Calculated properties

- orthorhombic Mg1 Pb2 Te4 Zn1 [No. 25]: HSE06 hybrid DFT density 5.415 g/cm³, mean distance to the nearest neighbour 2.832 Å, lattice constant a 4.660 Å, lattice constant b 9.358 Å, lattice constant c 7.133 Å, mean distance from the Pb site to its 4 nearest neighbours 3.136 Å
- monteponite (CdO), -4.5% [001] uniaxial strain: r2SCAN meta-GGA density 8.271 g/cm³, mean distance to the nearest neighbour 2.247 Å, shortest distance from Cd to its first shell of neighbours 2.247 Å, longest distance from Cd to its first shell of neighbours 2.395 Å, mean transverse strain 1.790 % [observed: unstrained CdO (cubic, Fm-3m): density = 8150 kg/m³, or 8.15 g/cm³ (298 K)]
- rhombohedral Co1 Ga1 In1 O6 Sc1 [No. 146]: r2SCAN meta-GGA density 6.053 g/cm³, mean distance to the nearest neighbour 1.960 Å, lattice constant a 5.123 Å, lattice constant c 13.92 Å, mean distance from the Co site to its 6 nearest neighbours 1.930 Å
- orthorhombic Mo5 Nb1 Ti1 [No. 42]: r2SCAN meta-GGA density 9.215 g/cm³, mean distance to the nearest neighbour 2.712 Å, lattice constant a 3.171 Å, lattice constant b 4.521 Å, lattice constant c 31.19 Å, mean distance from the Nb site to its 8 nearest neighbours 2.776 Å
- Sr2Mg2SiGe [Ima2]: r2SCAN meta-GGA density 3.455 g/cm³, mean distance to the nearest neighbour 2.977 Å, lattice constant a 9.089 Å, lattice constant b 9.089 Å, lattice constant c 15.11 Å
- B2 CoFe [Pm-3m], -0.8% uniaxial strain along [001]: DFT (PBEsol) density 8.711 g/cm³, mean distance to the nearest neighbour 2.422 Å, shortest distance from Co to its first shell of neighbours 2.422 Å, longest distance from Co to its first shell of neighbours 2.422 Å, mean transverse strain 0.267 % [observed: unstrained CoFe (wairauite, Pm-3m): density = 8.23 g/cm³ (calculated from X-ray cell)]
- monoclinic Fe3 Ni2 Pd3 Pt2 [No. 6]: DFT (PBEsol) density 12.57 g/cm³, mean distance to the nearest neighbour 2.522 Å, lattice constant a 6.545 Å, lattice constant b 2.696 Å, lattice constant c 7.586 Å, β of the conventional cell 101.1 °
- TaCoSe5 [Cmcm]: r²SCAN+rVV10 density 7.235 g/cm³, mean distance to the nearest neighbour 2.419 Å, lattice constant a 3.385 Å, lattice constant b 12.30 Å, lattice constant c 14.00 Å, mean distance from the Se site to its first shell of neighbours 2.416 Å
- monoclinic Ag1 Te2 Ti1 [No. 8]: r2SCAN meta-GGA density 6.509 g/cm³, mean distance to the nearest neighbour 2.749 Å, lattice constant a 6.903 Å, lattice constant b 3.989 Å, lattice constant c 7.954 Å, β of the conventional cell 106.8 °
- InGeTe2 [Imma]: r2SCAN meta-GGA density 6.463 g/cm³, mean distance to the nearest neighbour 3.019 Å, lattice constant a 8.623 Å, lattice constant b 12.18 Å, lattice constant c 8.662 Å
- rhombohedral Al3 As1 Ga1 P3 [No. 160]: HSE06 hybrid DFT density 3.136 g/cm³, mean distance to the nearest neighbour 2.385 Å, lattice constant a 7.814 Å, lattice constant c 9.568 Å, mean distance from the As site to its 4 nearest neighbours 2.432 Å
- tetragonal Ru1 Sb2 U1 [No. 129]: DFT (PBEsol) density 11.51 g/cm³, mean distance to the nearest neighbour 2.861 Å, lattice constant a 4.316 Å, lattice constant c 9.025 Å, mean distance from the Ru site to its 4 nearest neighbours 2.712 Å
- tetragonal Cd1 K2 S4 Si1 [No. 121]: DFT (PBEsol) density 2.628 g/cm³, mean distance to the nearest neighbour 2.413 Å, lattice constant a 5.523 Å, lattice constant c 14.38 Å, mean distance from the K site to its 4 nearest neighbours 3.015 Å
- orthorhombic Ni7 Pt5 [No. 47]: DFT (PBEsol) density 15.35 g/cm³, mean distance to the nearest neighbour 2.509 Å, lattice constant a 3.670 Å, lattice constant b 5.229 Å, lattice constant c 7.817 Å, shortest distance from Pt to another atom 2.463 Å
- Cd2Hg2SeTe3 [Amm2]: r2SCAN meta-GGA density 6.670 g/cm³, mean distance to the nearest neighbour 2.757 Å, lattice constant a 4.586 Å, lattice constant b 9.170 Å, lattice constant c 12.88 Å, mean distance from the Hg site to its 4 nearest neighbours 2.810 Å
- triclinic C6 F8 O4 [No. 2]: r²SCAN+D3(BJ) density 2.227 g/cm³, mean distance to the nearest neighbour 1.300 Å, lattice constant a 4.408 Å, lattice constant b 5.296 Å, lattice constant c 9.815 Å, mean distance from the F site to its first shell of neighbours 1.324 Å